First-principles data

Calculations on [Cu(C$_{7}$H$_{4}$O$_{3}$)(H$_{2}$O)$_{4}$] in aqueous solution (octahedral, doublet, ligand bound by 1 carboxyl O and 1 phenolic O; ligand, in any protonation state: salicylate) with ωB97M-V/SMD//B3LYP-D4 with 12 explicit outer waters yield a total intrinsic atomic orbital charge on the outer waters of 0.05 e.
Calculations on an In atom (with a share of the trapped electrons; neighbours O at 2.06, 2.08 and 2.18 Å; nearest metal In at 2.81 Å; 1.26 Å from the defect) at an O vacancy (charge 0; the missing O was bonded to 2 In and 2 Zn; nearest metals In at 1.3 Å, In at 1.8 Å, Zn at 2.3 Å, Zn at 2.7 Å and Ga at 3.5 Å) in amorphous In-Ga-Zn oxide (In:Ga:Zn = 2:1:1) with r2SCAN ΔSCF (remark: not checked against measurements; a learned potential made the glass; includes a lasting rearrangement of the glass) yield a core-level In 3d binding-energy shift (relative to its element's mean in the defect-free film) of -0.24 eV.
With PBEsol ΔSCF on HSE06 geometries, we obtain for an Al atom (bonded to 4 O at 1.75 to 1.77 Å; 1.9 Å into the amorphous Al2O3 from the interface) in a stack of Al$_{2}$O$_{3}$/In-terminated InAs(001) (remark: atoms' shifts narrowly missed their lab check; one small model of the interface; the frozen core made Al's shifts 12% off in test molecules) a core-level Al 2p binding-energy shift (relative to the mean line inside the amorphous Al2O3) of -0.70 eV, an initial-state part of the Al 2p shift (relative to the mean line inside the amorphous Al2O3) of -0.49 eV and a final-state (screening) part of the Al 2p shift (relative to the mean line inside the amorphous Al2O3) of -0.21 eV.
Calculations on an O vacancy in amorphous In-Ga-Zn oxide (In:Ga:Zn = 5:1:3) (mean over sites) with HISS (remark: a learned potential made the glass; leaves out levels buried in the valence band, so may be too shallow; some of its traps are shallow in r2SCAN, and may ionise in a larger cell) yield a filled Kohn-Sham defect level relative to the conduction band minimum (charge 0) of -1.45 eV.
Calculations on gaseous W(OMe)2 (name: dimethoxotungsten) with PBE0-D3(BJ)//ωB97X-D3(BJ) (remark: not checked against measurements; a ground state's spin is unsure; the ion is at best metastable) yield an adiabatic electron affinity of 0.07 eV.
Calculations on substitutional Li on the In site (Li$_{\mathrm{In}}$) in bixbyite indium oxide (In site, CN = 6 (O), d$_{avg}$ = 2.19 Å, M = 1 μB (q = -1), 0 μB (q = -2)) with DFT (r2SCAN) (remark: one charge is never the lowest (negative U); such barriers missed their lab check, and real ones can be far lower) yield a classical capture barrier from the configuration-coordinate curves (electron capture at charge -1) of 0.00 eV.
With scalar-relativistic PBE0, we obtain for the isolated neutral Co–Sr diatomic system (lowest state found, E(AB) − E(A) − E(B)) (remark: not checked against measurements) an interaction energy (1.2 Å apart) of 37.79 eV, an interaction energy (1.3 Å apart) of 22.81 eV, an interaction energy (1.4 Å apart) of 13.59 eV, an interaction energy (1.5 Å apart) of 8.051 eV, an interaction energy (1.6 Å apart) of 4.853 eV and an interaction energy (1.8 Å apart) of 1.934 eV.
With HSE06-D3(BJ)//r2SCAN+rVV10, we obtain for bis(ethylcyclopentadienyl)ruthenium adsorbed on amorphous InGaZnO4 with 6.9 OH per nm² (1.16 nm² cell) (remark: not checked against measurements; crowded by its periodic images; one patch of a glass that a learned potential made; the slab has a lower form) a molecular adsorption energy (negative if bound) of -1.39 eV.
With r2SCAN+rVV10, we obtain for an isolated slab with 8 metal-atom layers built from bulk ferroelectric Pca21 HfO$_{2}$ in the (110) orientation (polar axis along c, 2 O per surface replaced by 2 F each, per 36 Å² cell) (remark: the same calculation in HSE06 missed its lab check; the k-mesh can miss a band edge) an ionisation energy (from the bulk band edge, mean of both faces) of 9.73 eV.
With rev-vdW-DF2 on r2SCAN+rVV10 geometries, we obtain for one C atom on free-standing monolayer 1H-WS2 with one S vacancy in the upper face (remark: r2SCAN+rVV10 missed the one such barrier measured; bonds of the sheet break open; partly strain, at r2SCAN+rVV10's lattice constant) an energy relative to the free atom (at the transition state for passing through) of -2.10 eV.
Calculations on the isolated neutral B–Bi diatomic system (lowest-energy electronic state found) with scalar-relativistic r2SCAN yield a highest occupied orbital energy (0.5 Å apart) of -6.31 eV, a highest occupied orbital energy (0.6 Å apart) of -6.95 eV, a highest occupied orbital energy (0.7 Å apart) of -6.98 eV, a highest occupied orbital energy (0.8 Å apart) of -7.11 eV, a highest occupied orbital energy (0.9 Å apart) of -7.24 eV and a highest occupied orbital energy (1 Å apart) of -7.30 eV.
Calculations on gaseous ZnBr2 (name: zinc dibromide) with ωB97X-D3(BJ) yield a Zn-Br distance (center to ligand) of 2.219 Å and a Br-Zn-Br angle of 180 degrees.
Calculations on an In atom (with a share of the trapped electrons; neighbours O at 2.07, 2.22 and 2.39 Å; nearest metal Zn at 2.75 Å; 1.7 Å from the defect) at an O vacancy (charge 0; the missing O was bonded to 1 In, 2 Ga and 1 Zn; nearest metals In at 1.7 Å, Ga at 2.0 Å, Zn at 2.1 Å, Ga at 2.2 Å and In at 3.7 Å) in amorphous indium gallium zinc oxide with an atomic ratio of In:Ga:Zn = 3:1:2 with DFT (r2SCAN) (remark: a learned potential made the glass; it may ionize in a larger cell) yield a gain of s electrons in the atom's sphere (relative to the same atom without the defect) of 0.23.
Calculations on gaseous SiMe2(OH)⁻ (singlet, anion of: hydroxodimethylsilicon) with ωB97X-D3(BJ) yield a Si-C distance (center to ligand) of 1.941 Å, a Si-O distance of 1.758 Å, a C-Si-C angle of 96 degrees and a C-Si-O angle of 99 degrees.
Calculations on aqueous Ge-Si scission with F⁻ as the etching species (Ge(SiH$_{3}$)(OH)$_{2}$-SiH$_{3}$ cluster for SiGe) (plus 2 explicit H2O, etchant conc. 1 M, proceeding associatively) with ωB97M-V/C-PCM//B3LYP-D4 (remark: this method missed its lab check) yield a Gibbs energy of the reactant complex relative to the separated reactants (25 °C) of 5.5 kJ/mol, a Gibbs energy of the first transition state relative to the separated reactants (Ge-F forms, 25 °C) of 23.6 kJ/mol, a Gibbs energy of the first intermediate relative to the separated reactants (adduct, 25 °C) of 20.1 kJ/mol, a Gibbs energy of the second transition state relative to the separated reactants (Ge-Si breaks, 25 °C) of 93.6 kJ/mol, a Gibbs energy of the second intermediate relative to the separated reactants (with the bond broken and a new group on the center, 25 °C) of 88.6 kJ/mol and a Gibbs energy of the third transition state relative to the separated reactants (H transfer, 25 °C) of 96.2 kJ/mol.
Calculations on a wurtzite-type AlN(0001) capacitor with O-terminated RuO$_{2}$(100) electrodes at zero bias (8 cation planes thick, rutile RuO2 strained to fit the film, single domain, planes counted from the interface that the polarization points away from) with r2SCAN+rVV10 (remark: not checked against measurements; an electrode reconstructed; an interface reacted) yield a mean cation Bader charge in cation plane 1 of 2.42 e, a mean cation Bader charge in cation plane 2 of 2.40 e, a mean cation Bader charge in cation plane 3 of 2.40 e, a mean cation Bader charge in cation plane 4 of 2.40 e, a mean cation Bader charge in cation plane 5 of 2.40 e and a mean cation Bader charge in cation plane 6 of 2.40 e.
With r2SCAN+rVV10, we obtain for P21/c monoclinic HfO$_{2}$ with cation-site Nb (12.5%) and anion-site N (6.25%) (zero stress, one Hf$_{28}$Nb$_{4}$O$_{60}$N$_{4}$ special quasirandom structure (SQS)) (remark: not checked against measurements) a Hill bulk modulus of 209 GPa and a Hill shear modulus of 105 GPa.
Calculations on the reaction acac* → CH3C(O)CHC(CH2)O* + H* on Al/Sc-terminated Al3Sc(111) (acac: acetylacetonate) with optB88-vdW//rev-vdW-DF2 (remark: not checked against measurements) yield a reaction energy (each species adsorbed separately) of -0.10 eV.
Calculations on the reactant complex of the gas-phase reaction MoOF4 + Si(NH2)(OSiH3)3 → Mo(OSi(OSiH3)3)(NH2)F4 (singlet; second reactant: a molecular model of an amino group on oxide; surface modeled: silicon oxynitride) with r2SCAN-D4//ωB97X-D3(BJ) (remark: not checked against measurements) yield an enthalpy at 298 K relative to the separated reactants of -51.5 kJ/mol.
With rev-vdW-DF2, we obtain for Ge on S's site in free-standing monolayer 1T-HfS2 (remark: a lower bound, as the guest's own compounds aren't counted; not checked against measurements) a formation energy when neutral (Hf-rich, with Ge from diamond-structure Ge) of 2.00 eV and a formation energy when neutral (S-rich, with Ge from diamond-structure Ge) of 4.36 eV.
Calculations on the reaction cyclo[C(CH(CH3)2)CHCH2C(CH3)CHCH]* → cymene* + H* on Ru(0001) (cymene: p-cymene) with harmonic transition-state theory on r2SCAN+rVV10//rev-vdW-DF2 (remark: the same calculation in rev-vdW-DF2 missed its lab check on barriers) yield a log10 of the forward rate constant in s⁻¹ (200 °C) of 9.8, a log10 of the forward rate constant in s⁻¹ (300 °C) of 10.4, a log10 of the forward rate constant in s⁻¹ (400 °C) of 10.9 and a log10 of the backward rate constant in s⁻¹ (300 °C, per site at unit coverages) of 2.3.
With B2GP-PLYP-D3(BJ)//ωB97X-D3(BJ), we obtain for the gas-phase dissociative electron attachment e⁻ + Hf(EtCp)(NMe2)3 → Hf(EtCp)(NMe2)2⁻ + NMe2 (remark: not checked against measurements) a thermochemical threshold energy at 0 K of 3.78 eV.
Calculations on the gas-phase ion-pair formation e⁻ + IrF2Cl → IrFCl⁺ + F⁻ + e⁻ with ωB97M-V//ωB97X-D3(BJ) (remark: not checked against measurements) yield a thermochemical threshold energy at 0 K of 10.21 eV.
With r2SCAN+rVV10, we obtain for an isolated slab with 8 metal-atom layers built from bulk P42/nmc Hf$_{0.5}$Zr$_{0.5}$O$_{2}$ in the (001) orientation (hkl for a 3.6 × 3.6 × 5.2 Å cell, Hf/Zr planes alternating, 2 × (O → 2 F) per face per 26 Å²) (remark: not checked against measurements) an energy of the crystal that it was cut from relative to the bulk monoclinic (P21/c) phase of 94.5 meV per cation.